First-principles data

r2SCAN+rVV10 run on bcc W(100) on tetragonal HfO2(001) finished: closest atomic contact across the interface = 2.00 angstrom, interfacial dipole = -0.329 eV
r2SCAN+rVV10 run on fcc Au(111) on monoclinic HfS3(001), fit 2 finished: closest atomic contact across the interface = 2.86 angstrom, interfacial dipole = 0.530 eV